First-principles data

Q: What does GGA-PBEsol give for AlCo₃Fe₂ [P2/m]?
A: The volume is 11.1 Å³/atom.